DFT results

antiparallel bilayer PtSe<sub>2</sub> with eclipsed interfacial anions (AbC CbA stacking) (under +2% biaxial strain, stacking listed bottom to top, anions in uppercase) was studied in HSE06-D3(BJ) on r2SCAN+rVV10 geometries (remark: not checked against measurements; sensitive to the layer spacing, which this method didn't relax), where its energy difference relative to the AbC AcB stacking configuration equals 233.97 meV per unit cell.

an antiparallel bilayer of SnSe2 with its upper layer shifted 1/6 of the cell's long diagonal from AbC CbA stacking (at -4% biaxial strain, sites lettered from the bottom, anions in capitals, AbC AcB is at 1/3) was studied in r2SCAN+rVV10 (remark: not checked against measurements), where its energy difference relative to the AbC AcB stacking configuration equals 45.24 meV per unit cell, its interlayer distance between facing atomic planes equals 3.581 Å and its electrostatic potential of the top vacuum region relative to the bottom one equals 3.2 mV.

antiparallel bilayer HfS<sub>2</sub> with eclipsed interfacial anions (AbC CbA stacking) (under -2% biaxial strain, stacking listed bottom to top, anions in uppercase) was studied in HSE06-D3(BJ) on r2SCAN+rVV10 geometries (remark: not checked against measurements; sensitive to the layer spacing, which this method didn't relax), where its energy difference relative to the AbC AcB stacking configuration equals 94.99 meV per unit cell.

a 180°-twisted ZrSe<sub>2</sub> bilayer shifted halfway from AbC AcB to AbC BaC stacking (under -2% biaxial strain, stacking listed bottom to top, anions in uppercase) was studied in HSE06-D3(BJ) on r2SCAN+rVV10 geometries (remark: not checked against measurements; sensitive to the layer spacing, which this method didn't relax), where its energy difference relative to the AbC AcB stacking configuration equals 20.32 meV per unit cell.